DFT results

With DFT-PBEsol, we obtain for LaAlSeS (Pm) (-1.6% biaxial strain in the (001) plane) (remark: doubtful: differences from other cells or methods may come from unequal k-meshes, smearings or other settings) a lowest q = 0 optical phonon frequency ν_opt (minus sign if imaginary) of 115.3 1/cm.